Relaxed structures from a DFT study of Ru on Ti's site at the top of the slip by 1/3[-12-10] on (10-10) in Ti (P63/mmc)

They can include metastable forms and reference structures, such as a clean host or a free molecule. Learned potentials proposed many of the starting structures, and made any amorphous part.

A guest at one site (RuTi143, net moment 0.1 μB), relaxed in r2SCAN with the slip held:
144
Lattice="5.8718 -9.2776 0 5.8718 9.2776 0 0.4404 0 23.0666" pbc="T T T"
Ru 3.323 3.479 0.504
Ti 5.878 -5.799 0.715
Ti 8.733 -1.201 0.783
Ti 2.862 -1.118 0.783
Ti 5.801 -1.145 0.797
Ti 5.823 3.479 0.779
Ti 8.755 3.479 0.786
Ti 5.801 8.103 0.797
Ti 4.422 -3.497 1.628
Ti 7.376 -3.513 1.598
Ti 1.504 1.193 1.598
Ti 10.294 1.177 1.628
Ti 4.352 1.172 1.678
Ti 7.338 1.158 1.655
Ti 4.352 5.786 1.678
Ti 7.338 5.8 1.655
Ti 7.446 -5.799 3.244
Ti 4.422 -5.799 3.291
Ti 4.385 -1.178 3.32
Ti 7.322 -1.173 3.306
Ti 1.45 -1.146 3.306
Ti 10.256 -1.141 3.32
Ti 7.316 3.479 3.327
Ti 4.377 3.479 3.375
Ti 5.887 -8.09 4.182
Ti 2.932 -3.491 4.195
Ti 5.887 -3.507 4.182
Ti 8.802 -3.451 4.241
Ti 2.93 1.131 4.241
Ti 5.866 1.149 4.205
Ti 8.804 1.172 4.195
Ti 5.866 5.81 4.205
Ti 5.898 -5.799 5.826
Ti 5.869 -1.17 5.833
Ti 2.917 3.479 5.833
Ti 5.87 3.479 5.845
Ti 8.82 3.479 5.837
Ti 5.869 8.128 5.833
Ti 2.93 -1.173 5.852
Ti 8.802 -1.146 5.852
Ti 4.409 -3.485 6.76
Ti 7.338 -3.472 6.794
Ti 1.466 1.153 6.794
Ti 4.402 1.159 6.781
Ti 7.339 1.163 6.766
Ti 10.281 1.166 6.76
Ti 4.402 5.799 6.781
Ti 7.339 5.795 6.766
Ti 4.412 -5.799 8.334
Ti 7.341 -5.799 8.338
Ti 1.464 -1.165 8.348
Ti 4.405 -1.168 8.337
Ti 7.336 -1.154 8.348
Ti 10.277 -1.151 8.337
Ti 4.397 3.479 8.337
Ti 7.342 3.479 8.342
Ti 5.872 -8.119 9.388
Ti 2.935 -3.483 9.381
Ti 5.872 -3.478 9.388
Ti 8.812 -3.475 9.393
Ti 2.94 1.156 9.393
Ti 5.869 1.164 9.375
Ti 8.807 1.164 9.381
Ti 5.869 5.794 9.375
Ti 4.845 -5.799 11.005
Ti 7.781 -5.799 11.012
Ti 1.91 -1.164 11.015
Ti 4.842 -1.159 11.003
Ti 7.782 -1.155 11.015
Ti 10.714 -1.161 11.003
Ti 4.841 3.479 11.002
Ti 7.782 3.479 11.013
Ti 6.31 1.16 12.045
Ti 6.31 5.798 12.045
Ti 6.311 -8.119 12.053
Ti 3.381 -3.48 12.05
Ti 6.311 -3.478 12.053
Ti 9.247 -3.48 12.055
Ti 3.375 1.161 12.055
Ti 9.253 1.161 12.05
Ti 6.312 -5.799 13.62
Ti 3.378 -1.161 13.619
Ti 6.311 -1.158 13.621
Ti 9.249 -1.158 13.619
Ti 3.376 3.479 13.624
Ti 6.31 3.479 13.617
Ti 9.251 3.479 13.622
Ti 6.311 8.117 13.621
Ti 7.78 1.159 14.546
Ti 7.78 5.799 14.546
Ti 4.845 -3.479 14.554
Ti 7.78 -3.48 14.552
Ti 1.908 1.161 14.552
Ti 4.844 1.159 14.551
Ti 10.717 1.16 14.554
Ti 4.844 5.799 14.551
Ti 4.847 -5.799 16.194
Ti 7.776 -5.799 16.193
Ti 1.911 -1.158 16.187
Ti 4.842 -1.158 16.191
Ti 7.782 -1.162 16.187
Ti 10.714 -1.162 16.191
Ti 4.847 3.479 16.19
Ti 7.779 3.479 16.186
Ti 6.311 -8.119 17.084
Ti 3.375 -3.481 17.076
Ti 6.311 -3.478 17.084
Ti 9.246 -3.486 17.081
Ti 3.374 1.166 17.081
Ti 6.316 1.153 17.075
Ti 9.247 1.162 17.076
Ti 6.316 5.806 17.075
Ti 3.374 -1.164 18.742
Ti 9.245 -1.155 18.742
Ti 6.308 3.479 18.733
Ti 6.318 -5.799 18.762
Ti 6.314 -1.166 18.762
Ti 3.372 3.479 18.772
Ti 9.252 3.479 18.754
Ti 6.314 8.125 18.762
Ti 4.839 -3.481 19.622
Ti 7.793 -3.479 19.625
Ti 1.921 1.16 19.625
Ti 4.844 1.155 19.609
Ti 7.773 1.165 19.624
Ti 10.71 1.162 19.622
Ti 4.844 5.803 19.609
Ti 7.773 5.793 19.624
Ti 4.854 -5.799 21.324
Ti 7.738 -5.799 21.336
Ti 1.914 -1.167 21.303
Ti 7.786 -1.153 21.303
Ti 10.699 -1.182 21.3
Ti 4.828 -1.137 21.3
Ti 4.887 3.479 21.261
Ti 7.791 3.479 21.314
Ti 6.302 -8.163 22.138
Ti 6.302 -3.434 22.138
Ti 3.386 -3.479 22.163
Ti 9.242 -3.51 22.191
Ti 3.37 1.19 22.191
Ti 6.319 1.175 22.174
Ti 9.258 1.16 22.163
Ti 6.319 5.783 22.174

A guest at one site (RuTi143), relaxed in r2SCAN with the slip held:
144
Lattice="5.8718 -9.2776 0 5.8718 9.2776 0 0.4404 0 23.0666" pbc="T T T"
Ti 2.828 3.479 0.707
Ti 5.854 3.479 0.746
Ti 5.898 -5.799 0.832
Ti 8.826 -1.175 0.762
Ti 2.954 -1.144 0.762
Ti 5.891 -1.142 0.779
Ti 8.831 3.479 0.785
Ti 5.891 8.1 0.779
Ti 4.409 -3.468 1.643
Ti 10.281 1.148 1.643
Ti 4.39 1.189 1.621
Ti 7.345 1.172 1.634
Ti 4.39 5.769 1.621
Ti 7.345 5.786 1.634
Ti 7.344 -3.45 1.68
Ti 1.472 1.131 1.68
Ti 4.404 -5.799 3.317
Ti 7.355 -5.799 3.31
Ti 1.474 -1.17 3.326
Ti 4.406 -1.15 3.306
Ti 10.278 -1.169 3.306
Ti 7.346 -1.149 3.326
Ti 4.383 3.479 3.303
Ti 7.329 3.479 3.309
Ti 5.871 -8.116 4.214
Ti 2.938 -3.483 4.2
Ti 5.871 -3.481 4.214
Ti 8.81 -3.474 4.222
Ti 2.938 1.154 4.222
Ti 5.868 1.163 4.193
Ti 8.81 1.163 4.2
Ti 5.868 5.795 4.193
Ti 5.876 -5.799 5.848
Ti 2.941 -1.165 5.847
Ti 5.869 -1.154 5.84
Ti 8.813 -1.155 5.847
Ti 2.933 3.479 5.843
Ti 5.865 3.479 5.833
Ti 8.808 3.479 5.84
Ti 5.869 8.112 5.84
Ti 4.406 -3.481 6.775
Ti 7.339 -3.475 6.777
Ti 1.467 1.155 6.777
Ti 4.404 1.16 6.778
Ti 7.338 1.163 6.768
Ti 10.278 1.162 6.775
Ti 4.404 5.798 6.778
Ti 7.338 5.796 6.768
Ti 4.402 -5.799 8.349
Ti 7.34 -5.799 8.343
Ti 1.467 -1.163 8.341
Ti 4.406 -1.16 8.346
Ti 7.339 -1.156 8.341
Ti 10.278 -1.159 8.346
Ti 4.406 3.479 8.343
Ti 7.336 3.479 8.337
Ti 5.872 -8.118 9.39
Ti 2.933 -3.479 9.379
Ti 5.872 -3.479 9.39
Ti 8.808 -3.479 9.385
Ti 2.936 1.159 9.385
Ti 5.874 1.159 9.39
Ti 8.805 1.16 9.379
Ti 5.874 5.799 9.39
Ti 4.848 -5.799 11.017
Ti 7.781 -5.799 11.012
Ti 1.907 -1.161 11.006
Ti 4.845 -1.159 11.015
Ti 7.778 -1.158 11.006
Ti 10.717 -1.16 11.015
Ti 4.843 3.479 11.01
Ti 7.778 3.479 11.005
Ti 3.375 -3.478 12.047
Ti 9.247 1.159 12.047
Ti 6.315 -8.119 12.053
Ti 6.315 -3.478 12.053
Ti 9.248 -3.48 12.052
Ti 3.376 1.161 12.052
Ti 6.31 1.161 12.056
Ti 6.31 5.798 12.056
Ti 6.312 -5.799 13.623
Ti 3.374 -1.157 13.62
Ti 6.315 -1.161 13.624
Ti 9.246 -1.163 13.62
Ti 3.381 3.479 13.625
Ti 6.31 3.479 13.626
Ti 9.247 3.479 13.618
Ti 6.315 8.12 13.624
Ti 4.84 -3.472 14.547
Ti 7.78 1.161 14.55
Ti 10.712 1.153 14.547
Ti 7.78 5.797 14.55
Ti 7.783 -3.485 14.555
Ti 1.911 1.166 14.555
Ti 4.845 1.159 14.557
Ti 4.845 5.799 14.557
Ti 4.848 -5.799 16.17
Ti 7.784 -5.799 16.211
Ti 1.911 -1.164 16.181
Ti 4.842 -1.153 16.2
Ti 7.783 -1.155 16.181
Ti 10.714 -1.167 16.2
Ti 4.838 3.479 16.2
Ti 7.776 3.479 16.191
Ti 6.312 -8.124 17.065
Ti 3.383 -3.485 17.081
Ti 6.312 -3.473 17.065
Ti 9.236 -3.48 17.082
Ti 3.364 1.161 17.082
Ti 6.318 1.162 17.081
Ti 9.255 1.165 17.081
Ti 6.318 5.797 17.081
Ti 6.271 -5.799 18.707
Ti 6.328 -1.182 18.75
Ti 6.328 8.14 18.75
Ti 3.371 -1.167 18.751
Ti 9.243 -1.152 18.751
Ti 3.421 3.479 18.786
Ti 6.301 3.479 18.772
Ti 9.236 3.479 18.761
Ti 4.838 -3.496 19.63
Ti 7.786 -3.51 19.645
Ti 4.855 1.113 19.596
Ti 1.914 1.191 19.645
Ti 7.77 1.159 19.62
Ti 10.71 1.176 19.63
Ti 4.855 5.845 19.596
Ti 7.77 5.799 19.62
Ru 7.384 -5.799 21.02
Ti 4.842 3.479 21.237
Ti 4.893 -5.799 21.3
Ti 4.916 -1.176 21.322
Ti 7.858 -1.201 21.307
Ti 1.986 -1.118 21.307
Ti 10.788 -1.143 21.322
Ti 7.832 3.479 21.308
Ti 9.211 -3.519 22.112
Ti 3.339 1.199 22.112
Ti 6.294 1.175 22.143
Ti 6.294 5.783 22.143
Ti 6.366 -8.103 22.193
Ti 3.378 -3.476 22.171
Ti 6.366 -3.494 22.193
Ti 9.25 1.157 22.171

A guest at one site (RuTi143, net moment 2 μB), relaxed in r2SCAN with the slip held:
144
Lattice="5.8718 -9.2776 0 5.8718 9.2776 0 0.4404 0 23.0666" pbc="T T T"
Ti 5.874 -5.797 0.766
Ti 2.935 -1.163 0.766
Ti 5.87 -1.157 0.774
Ti 8.809 -1.156 0.775
Ti 2.935 3.482 0.766
Ti 5.87 3.476 0.774
Ti 8.809 3.475 0.775
Ti 5.874 8.116 0.766
Ti 4.406 -3.482 1.645
Ti 7.338 -3.466 1.639
Ti 1.469 1.16 1.642
Ti 4.399 1.16 1.639
Ti 10.28 1.16 1.647
Ti 4.406 5.802 1.645
Ti 7.338 5.786 1.639
Ti 7.34 1.16 1.657
Ti 4.407 -5.806 3.318
Ti 7.337 -5.788 3.292
Ti 1.465 -1.17 3.292
Ti 4.404 -1.153 3.306
Ti 7.34 -1.153 3.336
Ti 10.279 -1.152 3.318
Ti 4.403 3.473 3.306
Ti 7.34 3.473 3.336
Ti 5.895 -8.118 4.215
Ti 2.942 -3.496 4.198
Ti 5.865 -3.469 4.211
Ti 8.814 -3.462 4.198
Ti 2.916 1.16 4.205
Ti 5.858 1.16 4.22
Ti 8.817 1.16 4.231
Ti 5.865 5.789 4.211
Ti 5.886 -5.809 5.834
Ti 2.925 -1.177 5.807
Ti 2.925 3.496 5.807
Ti 5.887 8.128 5.835
Ti 5.856 -1.149 5.868
Ti 8.82 -1.148 5.871
Ti 5.856 3.469 5.869
Ti 8.82 3.467 5.871
Ti 4.408 -3.464 6.795
Ti 7.337 -3.443 6.758
Ti 4.35 1.16 6.771
Ti 7.312 1.16 6.791
Ti 10.296 1.16 6.805
Ti 4.408 5.783 6.796
Ti 7.337 5.763 6.758
Ti 1.526 1.16 6.856
Ti 4.469 -5.809 8.336
Ti 7.386 -5.732 8.265
Ti 1.515 -1.226 8.265
Ti 10.341 -1.15 8.336
Ti 4.305 -1.121 8.384
Ti 7.327 -1.114 8.367
Ti 4.304 3.439 8.385
Ti 7.327 3.433 8.367
Ti 2.962 -3.493 9.358
Ti 8.833 -3.465 9.357
Ti 5.922 -3.441 9.394
Ti 8.864 1.159 9.415
Ti 5.922 5.761 9.394
Ti 5.933 -8.118 9.462
Ru 2.818 1.16 9.518
Ti 5.721 1.16 9.476
Ti 7.758 -5.868 10.868
Ti 1.886 -1.09 10.868
Ti 4.817 -5.796 10.982
Ti 7.77 -1.185 11.017
Ti 10.689 -1.161 10.982
Ti 7.77 3.504 11.017
Ti 4.903 -1.181 11.066
Ti 4.903 3.5 11.066
Ti 3.456 1.16 11.843
Ti 3.323 -3.457 12.043
Ti 9.195 -3.502 12.043
Ti 6.328 -8.118 12.061
Ti 6.288 -3.506 12.056
Ti 6.36 1.16 12.07
Ti 9.261 1.16 12.071
Ti 6.288 5.826 12.056
Ti 6.312 -5.793 13.602
Ti 6.329 -1.165 13.63
Ti 9.253 -1.172 13.607
Ti 3.353 -1.124 13.574
Ti 3.353 3.443 13.574
Ti 6.329 3.484 13.63
Ti 9.254 3.491 13.607
Ti 6.312 8.112 13.602
Ti 4.823 -3.463 14.529
Ti 7.778 -3.486 14.547
Ti 1.911 1.16 14.516
Ti 4.86 1.16 14.522
Ti 10.726 1.16 14.543
Ti 4.823 5.782 14.529
Ti 7.778 5.805 14.547
Ti 7.797 1.16 14.56
Ti 4.843 -5.795 16.17
Ti 7.783 -5.808 16.169
Ti 1.912 -1.15 16.169
Ti 4.838 -1.157 16.171
Ti 7.784 -1.165 16.187
Ti 10.715 -1.164 16.17
Ti 4.838 3.476 16.171
Ti 7.784 3.484 16.187
Ti 6.316 -8.118 17.068
Ti 3.373 -3.478 17.073
Ti 6.307 -3.48 17.059
Ti 9.244 -3.48 17.073
Ti 3.384 1.16 17.057
Ti 6.312 1.16 17.063
Ti 9.253 1.16 17.075
Ti 6.307 5.799 17.059
Ti 6.311 -5.796 18.736
Ti 3.375 -1.156 18.736
Ti 6.31 -1.16 18.737
Ti 9.252 -1.161 18.744
Ti 3.374 3.475 18.736
Ti 6.31 3.479 18.737
Ti 9.252 3.48 18.744
Ti 6.311 8.115 18.736
Ti 4.843 -3.476 19.611
Ti 7.779 -3.477 19.609
Ti 1.908 1.16 19.607
Ti 4.845 1.16 19.609
Ti 7.78 1.16 19.612
Ti 10.719 1.16 19.613
Ti 4.843 5.796 19.611
Ti 7.779 5.797 19.609
Ti 4.845 -5.798 21.292
Ti 7.78 -5.798 21.288
Ti 1.908 -1.161 21.288
Ti 4.844 -1.158 21.291
Ti 7.779 -1.16 21.294
Ti 10.717 -1.16 21.292
Ti 4.844 3.477 21.292
Ti 7.779 3.479 21.294
Ti 6.313 -8.118 22.156
Ti 3.377 -3.482 22.156
Ti 6.311 -3.476 22.156
Ti 9.249 -3.476 22.156
Ti 3.375 1.16 22.155
Ti 6.314 1.16 22.159
Ti 9.247 1.16 22.159
Ti 6.311 5.796 22.156

A guest at one site (RuTi143, net moment 2.1 μB), relaxed in r2SCAN with the slip held:
144
Lattice="5.8718 -9.2776 0 5.8718 9.2776 0 0.4404 0 23.0666" pbc="T T T"
Ti 5.868 -5.799 0.786
Ti 2.935 -1.159 0.779
Ti 5.876 -1.16 0.784
Ti 8.806 -1.161 0.779
Ti 2.938 3.479 0.787
Ti 5.865 3.479 0.787
Ti 8.808 3.479 0.783
Ti 5.876 8.118 0.784
Ti 4.404 -3.473 1.655
Ti 7.342 -3.488 1.66
Ti 1.47 1.169 1.66
Ti 4.401 1.158 1.658
Ti 7.34 1.161 1.653
Ti 10.275 1.154 1.655
Ti 4.401 5.8 1.658
Ti 7.34 5.797 1.653
Ti 4.398 -5.799 3.317
Ti 1.479 -1.158 3.318
Ti 4.407 -1.151 3.337
Ti 7.351 -1.162 3.318
Ti 10.279 -1.168 3.337
Ti 4.393 3.479 3.333
Ti 7.334 3.479 3.331
Ti 7.332 -5.799 3.355
Ti 5.869 -8.114 4.213
Ti 2.941 -3.475 4.217
Ti 5.869 -3.483 4.213
Ti 8.798 -3.493 4.234
Ti 2.926 1.173 4.234
Ti 5.879 1.161 4.213
Ti 8.813 1.156 4.217
Ti 5.879 5.797 4.213
Ti 5.832 -5.799 5.847
Ti 5.909 -1.187 5.847
Ti 8.777 3.479 5.85
Ti 5.909 8.145 5.847
Ti 2.944 -1.157 5.86
Ti 8.816 -1.163 5.86
Ti 2.952 3.479 5.933
Ti 5.834 3.479 5.872
Ti 4.393 -3.489 6.795
Ti 7.343 -3.54 6.831
Ti 4.426 1.122 6.768
Ti 1.472 1.22 6.831
Ti 7.326 1.157 6.769
Ti 10.264 1.17 6.795
Ti 4.426 5.836 6.768
Ti 7.326 5.801 6.769
Ru 6.86 -5.799 8.293
Ti 7.465 -1.185 8.309
Ti 1.593 -1.134 8.309
Ti 4.331 3.479 8.343
Ti 7.339 3.479 8.335
Ti 4.387 -5.799 8.369
Ti 4.564 -1.181 8.37
Ti 10.436 -1.138 8.37
Ti 8.818 -3.45 9.28
Ti 2.946 1.13 9.28
Ti 5.9 -8.04 9.44
Ti 5.9 -3.557 9.44
Ti 2.918 -3.485 9.353
Ti 5.852 1.199 9.405
Ti 8.79 1.166 9.353
Ti 5.852 5.76 9.405
Ti 7.75 -5.799 10.762
Ti 1.877 -1.155 10.967
Ti 7.749 -1.165 10.967
Ti 10.717 -1.179 11.03
Ti 4.845 -1.141 11.03
Ti 7.799 3.479 10.991
Ti 4.87 -5.799 11.057
Ti 4.89 3.479 11.054
Ti 3.379 -3.475 12.028
Ti 9.219 -3.515 11.974
Ti 3.347 1.196 11.974
Ti 9.251 1.156 12.028
Ti 6.324 -8.106 12.078
Ti 6.324 -3.491 12.078
Ti 6.327 1.163 12.063
Ti 6.327 5.795 12.063
Ti 6.342 -5.799 13.619
Ti 6.314 -1.158 13.612
Ti 9.239 -1.174 13.578
Ti 3.367 -1.145 13.578
Ti 3.347 3.479 13.59
Ti 6.325 3.479 13.639
Ti 9.25 3.479 13.611
Ti 6.314 8.116 13.612
Ti 4.841 -3.481 14.542
Ti 7.785 -3.476 14.547
Ti 1.913 1.157 14.547
Ti 4.836 1.168 14.522
Ti 7.787 1.159 14.548
Ti 10.713 1.162 14.542
Ti 4.836 5.79 14.522
Ti 7.787 5.799 14.548
Ti 4.847 -5.799 16.184
Ti 7.784 -5.799 16.184
Ti 1.912 -1.16 16.18
Ti 4.837 -1.154 16.167
Ti 7.784 -1.16 16.18
Ti 10.709 -1.165 16.167
Ti 4.835 3.479 16.176
Ti 7.787 3.479 16.19
Ti 6.311 -8.121 17.071
Ti 3.379 -3.479 17.077
Ti 6.311 -3.476 17.071
Ti 9.25 -3.479 17.076
Ti 3.378 1.16 17.076
Ti 6.31 1.161 17.062
Ti 9.251 1.159 17.077
Ti 6.31 5.797 17.062
Ti 6.313 -5.799 18.746
Ti 3.377 -1.16 18.745
Ti 6.31 -1.157 18.741
Ti 9.249 -1.16 18.745
Ti 3.377 3.479 18.749
Ti 6.309 3.479 18.744
Ti 6.31 8.115 18.741
Ti 9.25 3.479 18.751
Ti 4.846 -3.478 19.621
Ti 7.78 -3.479 19.619
Ti 1.908 1.159 19.619
Ti 4.844 1.159 19.619
Ti 7.779 1.161 19.617
Ti 10.718 1.159 19.621
Ti 4.844 5.799 19.619
Ti 7.779 5.797 19.617
Ti 4.845 -5.799 21.303
Ti 7.779 -5.799 21.304
Ti 1.908 -1.161 21.298
Ti 4.845 -1.159 21.302
Ti 7.78 -1.159 21.298
Ti 10.717 -1.161 21.302
Ti 4.844 3.479 21.301
Ti 7.778 3.479 21.304
Ti 6.313 -8.118 22.17
Ti 3.376 -3.478 22.165
Ti 6.313 -3.479 22.17
Ti 9.248 -3.481 22.168
Ti 3.376 1.162 22.168
Ti 6.311 1.16 22.168
Ti 9.248 1.159 22.165
Ti 6.311 5.798 22.168

A guest at one site (RuTi143, net moment 0.8 μB), relaxed in r2SCAN with the slip held:
144
Lattice="5.8718 -9.2776 0 5.8718 9.2776 0 0.4404 0 23.0666" pbc="T T T"
Ti 5.87 -5.807 0.802
Ti 5.879 -1.169 0.786
Ti 8.8 -1.172 0.777
Ti 2.938 -1.15 0.801
Ti 2.938 3.469 0.801
Ti 5.879 3.489 0.786
Ti 8.8 3.491 0.777
Ti 5.87 8.127 0.802
Ti 4.401 -3.474 1.649
Ti 1.471 1.16 1.647
Ti 4.435 1.16 1.647
Ti 10.241 1.16 1.641
Ti 4.401 5.794 1.649
Ti 7.341 -3.495 1.671
Ti 7.344 1.16 1.652
Ti 7.341 5.815 1.671
Ti 4.382 -5.785 3.32
Ti 4.419 -1.162 3.335
Ti 7.346 -1.161 3.333
Ti 10.254 -1.173 3.32
Ti 4.419 3.482 3.335
Ti 7.346 3.481 3.333
Ti 7.34 -5.82 3.367
Ti 1.468 -1.138 3.367
Ti 5.836 -8.118 4.134
Ti 2.936 -3.454 4.227
Ti 5.867 -3.49 4.213
Ti 8.808 -3.505 4.227
Ti 2.958 1.16 4.163
Ti 5.882 1.16 4.232
Ti 8.82 1.16 4.243
Ti 5.867 5.809 4.213
Ti 5.854 -5.842 5.875
Ti 5.877 -1.163 5.858
Ti 8.806 -1.167 5.852
Ti 2.95 -1.118 5.923
Ti 2.95 3.438 5.923
Ti 5.877 3.483 5.858
Ti 8.806 3.486 5.852
Ti 5.854 8.162 5.875
Ru 1.447 1.16 6.144
Ti 4.411 -3.467 6.774
Ti 7.315 -3.534 6.762
Ti 4.456 1.16 6.837
Ti 7.342 1.16 6.795
Ti 4.411 5.787 6.774
Ti 7.315 5.854 6.762
Ti 10.278 1.16 6.881
Ti 7.305 -5.845 8.242
Ti 1.433 -1.113 8.242
Ti 7.352 -1.159 8.308
Ti 7.352 3.478 8.308
Ti 4.37 -5.747 8.386
Ti 4.46 -1.162 8.43
Ti 10.242 -1.211 8.386
Ti 4.46 3.482 8.43
Ti 2.865 1.16 9.155
Ti 8.766 -3.534 9.298
Ti 2.894 -3.424 9.298
Ti 5.872 -8.118 9.356
Ti 8.829 1.16 9.383
Ti 5.917 -3.493 9.454
Ti 5.914 1.16 9.492
Ti 5.917 5.812 9.454
Ti 7.754 -5.862 10.866
Ti 7.749 -1.188 10.942
Ti 1.882 -1.096 10.866
Ti 7.749 3.508 10.942
Ti 4.851 -5.807 11.057
Ti 4.895 -1.16 11.12
Ti 10.723 -1.151 11.057
Ti 4.895 3.479 11.12
Ti 3.387 1.16 11.948
Ti 6.307 -8.118 12.041
Ti 3.357 -3.462 11.992
Ti 9.229 -3.496 11.992
Ti 6.333 -3.501 12.096
Ti 6.346 1.16 12.126
Ti 9.205 1.16 12.057
Ti 6.333 5.821 12.096
Ti 6.324 -5.811 13.627
Ti 9.23 -1.174 13.605
Ti 3.357 -1.146 13.598
Ti 3.357 3.466 13.598
Ti 9.23 3.493 13.605
Ti 6.324 8.131 13.627
Ti 6.338 -1.164 13.654
Ti 6.338 3.484 13.654
Ti 4.84 -3.474 14.53
Ti 1.915 1.16 14.533
Ti 4.839 1.16 14.534
Ti 10.706 1.16 14.533
Ti 4.84 5.793 14.53
Ti 7.784 -3.489 14.56
Ti 7.788 1.16 14.588
Ti 7.784 5.808 14.56
Ti 4.838 -5.797 16.176
Ti 7.784 -5.807 16.192
Ti 1.912 -1.151 16.192
Ti 4.839 -1.159 16.182
Ti 7.788 -1.167 16.205
Ti 10.71 -1.161 16.176
Ti 4.839 3.479 16.182
Ti 7.788 3.486 16.205
Ti 6.306 -8.118 17.069
Ti 3.38 -3.474 17.084
Ti 6.309 -3.482 17.074
Ti 9.252 -3.484 17.084
Ti 3.381 1.16 17.08
Ti 6.308 1.16 17.076
Ti 9.253 1.16 17.092
Ti 6.309 5.802 17.074
Ti 6.309 -5.801 18.751
Ti 3.377 -1.157 18.757
Ti 6.31 -1.162 18.752
Ti 9.252 -1.163 18.757
Ti 3.377 3.477 18.757
Ti 6.31 3.481 18.752
Ti 9.252 3.483 18.757
Ti 6.309 8.12 18.751
Ti 4.845 -3.477 19.627
Ti 7.779 -3.483 19.624
Ti 1.907 1.16 19.618
Ti 4.846 1.16 19.628
Ti 7.78 1.16 19.62
Ti 10.716 1.16 19.628
Ti 4.845 5.797 19.627
Ti 7.779 5.802 19.624
Ti 4.844 -5.795 21.312
Ti 7.779 -5.804 21.311
Ti 1.907 -1.155 21.311
Ti 4.846 -1.162 21.314
Ti 7.779 -1.162 21.302
Ti 10.716 -1.163 21.312
Ti 4.846 3.481 21.314
Ti 7.779 3.482 21.302
Ti 6.309 -8.118 22.166
Ti 3.372 -3.471 22.171
Ti 6.316 -3.485 22.175
Ti 9.244 -3.487 22.171
Ti 3.38 1.16 22.164
Ti 6.316 1.16 22.171
Ti 9.245 1.16 22.166
Ti 6.316 5.804 22.175
